First-principles data

We ran r²SCAN on Pr2SiO4Te [Pbcm] and found that its O rms displacement from equilibrium along a, ⟨u_a²⟩^(1/2), at 298 K is 0.079 Å, its rms displacement of O along the b axis at 298 K is 0.082 Å, its root mean square atomic displacement (O, ∥ c, 298 K) is 0.080 Å, its Te rms displacement from equilibrium along a, ⟨u_a²⟩^(1/2), at 298 K is 0.075 Å, its rms displacement of Te along the b axis at 298 K is 0.097 Å and its root mean square atomic displacement (Te, ∥ c, 298 K) is 0.087 Å.